First-principles data

- ClPSr$_{2}$(10$\bar{1}$7) slab (No. 166): r2SCAN+rVV10 surface energy γ 0.6 J/m2
- Fe4CoB2P (I4/mcm), (213) surface: DFT (r2SCAN) surface energy γ 2.1 J/m2
- Br$_{2}$SSc$_{2}$(0001) slab (No. 166): r2SCAN+D4 surface energy γ 0.1 J/m2
- BaMgO$_{5}$Y$_{2}$(015) slab (No. 71): DFT (r2SCAN) surface energy γ 1.1 J/m2
- As$_{2}$CaMn$_{2}$(11$\bar{2}$1) slab (No. 164): DFT (r2SCAN) surface energy γ 1.2 J/m2
- AsF$_{6}$Tl(11$\bar{2}$0) slab (No. 148): r2SCAN+rVV10 surface energy γ 0.2 J/m2
- P$_{2}$Rh$_{2}$Sr(001) slab (No. 139): DFT (PBEsol) surface energy γ 0.8 J/m2
- CuSb$_{3}$Ti$_{5}$(11$\bar{2}$2) slab (No. 193): DFT (r2SCAN) surface energy γ 1.4 J/m2
- Ga$_{2}$S$_{2}$Te(211) slab (No. 109): r2SCAN+rVV10 (remark: may be polar) surface energy γ 0.7 J/m2
- Al$_{2}$Ca$_{3}$O$_{6}$(01$\bar{1}$2) slab (No. 148): DFT (r2SCAN) (remark: perhaps lowered by a distortion) surface energy γ 1.6 J/m2
- HgSY$_{3}$(111) slab (No. 62): DFT (r2SCAN) surface energy γ 1.1 J/m2
- CaCo2O4 (Pnma), (111) surface, no spin: DFT (r2SCAN) surface energy γ 2.1 J/m2
- CoPtSc$_{4}$(211) slab (No. 97): DFT (r2SCAN) surface energy γ 1.4 J/m2
- Ag$_{10}$Al$_{2}$Ca(110) slab (No. 71): DFT (r2SCAN) surface energy γ 1.0 J/m2
- As$_{3}$In$_{4}$Sb(210) slab (No. 215): r2SCAN+rVV10 surface energy γ 0.8 J/m2
- CaCoSi$_{2}$(100) slab (No. 11), no spin: DFT (r2SCAN) surface energy γ 1.1 J/m2
- CuGe12Si16P3 (P1), (010) surface: DFT (r2SCAN) surface energy γ 1.2 J/m2
- Hf$_{5}$Ru$_{3}$(104) slab (No. 123): DFT (r2SCAN) surface energy γ 2.2 J/m2
- BeMo$_{2}$(112) slab (No. 140): DFT (r2SCAN) surface energy γ 3.2 J/m2
- OSn$_{3}$Ti$_{5}$(10$\bar{1}$1) slab (No. 193): DFT (r2SCAN) surface energy γ 1.4 J/m2
- InScTe$_{2}$(10$\bar{1}$4) slab (No. 166): r2SCAN+rVV10 surface energy γ 0.4 J/m2
- Cr$_{11}$Mo$_{5}$(101) slab (No. 6): r2SCAN+rVV10 surface energy γ 3.0 J/m2
- LaCuOTe (P4/nmm), (001) surface: r2SCAN+rVV10 surface energy γ 0.9 J/m2
- Al$_{2}$Li$_{2}$Sn$_{2}$Sr(10$\bar{1}$7) slab (No. 166): DFT (r2SCAN) surface energy γ 0.6 J/m2
- Al$_{4}$Mo(11$\bar{1}$) slab (No. 8): DFT (r2SCAN) surface energy γ 1.6 J/m2
- Dy$_{2}$PbTe$_{4}$(001) slab (No. 10): DFT (r2SCAN) (remark: may be polar) surface energy γ 0.6 J/m2
- Bi4Te (P-3m1), (01-11) surface: r2SCAN+rVV10 surface energy γ 0.5 J/m2
- BaCd$_{2}$O$_{3}$(010) slab (No. 44): DFT (r2SCAN) surface energy γ 0.8 J/m2
- Lu$_{2}$O$_{5}$Zr(100) slab (No. 63): DFT (r2SCAN) surface energy γ 1.0 J/m2
- FeGa$_{2}$Pt$_{5}$(110) slab (No. 65): DFT (r2SCAN) surface energy γ 1.7 J/m2
- Cr$_{2}$MnS$_{4}$(101) slab (No. 12): DFT (r2SCAN) surface energy γ 0.7 J/m2
- wurtzite CdS(10$\bar{1}$0) slab (No. 186): r2SCAN+rVV10 surface energy γ 0.5 J/m2